* Sc4Ir3Hg3 in P4/mmm: r2SCAN meta-GGA ΔH_f -0.77 eV per atom
* Fe2Ge in P-3m1: r2SCAN meta-GGA ΔH_f 0.07 eV per atom
* CuV13Mo14O77 in P1: r2SCAN+rVV10 ΔH_f -2.11 eV per atom
* Cs2Ir2PtGe3 in Cmcm: r2SCAN meta-GGA ΔH_f -0.34 eV per atom